MgCd6S7 (R3m, No. 160)
functional: AM05
electron band mass: 0.15 mₑ

NaAuAl2Se4 (I-4)
functional: N12
electron band mass: 0.15 mₑ

SnCaAs2O8 (C2/m, No. 12)
functional: DFT-r2SCAN
electron band mass: 0.45 mₑ

GaScF6 (Fm-3m, No. 225)
functional: DFT-PBEsol
electron band mass: 0.76 mₑ

MnRb2CsO4 (I-4, No. 82)
functional: DFT-r2SCAN
electron band mass: 1.42 mₑ

AlNbO4 (P2/c)
functional: r2SCAN+D3(BJ)-ATM
electron band mass: 1.44 mₑ

AuLa5S8 (I-4, No. 82)
functional: SCAN
electron band mass: 0.76 mₑ

BiLuRa2O6 (Fm-3m, No. 225)
functional: v2-sregTM
electron band mass: 0.28 mₑ

LaLuO3 (P3m1)
functional: DFT-PBEsol
electron band mass: 1.10 mₑ

Cd2Zn2S3Se (P3m1)
functional: DFT-r2SCAN
electron band mass: 0.16 mₑ

Ta2LuLaO8 (C2, No. 5)
functional: LMBJ
remark: doubtful
electron band mass: 7.02 mₑ

Li2BaTiO4 (I-42m)
functional: DFT-r2SCAN
remark: doubtful
electron band mass: 2.01 mₑ

ordered In0.8Al0.2Sb (I-4, No. 82)
functional: r2SCAN+D3(BJ)
electron band mass: 0.03 mₑ

BaSrMg2SeS3 (Pmm2)
functional: WC
electron band mass: 0.47 mₑ

Li2ReCl6 (R-3)
functional: rVV10
remark: doubtful
electron band mass: 2.40 mₑ

rock-salt NaBr (Fm-3m, No. 225), -2% strain applied along the [110] axis
functional: rSCAN
electron band mass: 0.32 mₑ

TiTlAu2AgS4 (P-42m, No. 111)
functional: DFT-r2SCAN
remark: doubtful
electron band mass: 0.41 mₑ

Cs2RbI3 (P-3m1)
functional: DFT-r2SCAN
electron band mass: 0.35 mₑ

SnBaSc2O6 (R3, No. 146)
functional: DFT (LDA)
electron band mass: 0.53 mₑ

Pb7S2Se3Te2 (R3m, No. 160)
functional: DFT-PBEsol
electron band mass: 0.42 mₑ

ScCs2Cl5 (P4/mmm, No. 123)
functional: DFT-PBEsol
remark: doubtful
electron band mass: 2.49 mₑ

YHTe2 (P21/m, No. 11)
functional: r2SCAN+D3(BJ)
electron band mass: 0.63 mₑ

MgZn4SSe4 (I-4m2)
functional: r2SCAN+rVV10
electron band mass: 0.15 mₑ

ordered KBr0.25Cl0.75 (Imm2, No. 44)
functional: DFT-r2SCAN
electron band mass: 0.52 mₑ

GaSr2PO6 (Fm-3m, No. 225)
functional: DFT-r2SCAN
electron band mass: 0.26 mₑ

Zr2SrBaO6 (Imm2, No. 44)
functional: rSCAN
electron band mass: 0.67 mₑ

TlScGeF6 (P312, No. 149)
functional: MGGAC
remark: doubtful
electron band mass: 1.98 mₑ

Sc2CF2 (P-3m1, No. 164)
functional: r2SCAN+SOC
electron band mass: 0.65 mₑ

AsNbO4 (Cmc21, No. 36)
functional: DFT-r2SCAN
electron band mass: 2.00 mₑ

ScGa4N5 (I-4m2)
functional: DFT-HSE06
electron band mass: 0.23 mₑ

Pb2CaSrO6 (Pmc21, No. 26)
functional: SOGGA11
electron band mass: 0.56 mₑ

Cu2NaKSe2 (P-3m1, No. 164)
functional: mTASK
electron band mass: 0.18 mₑ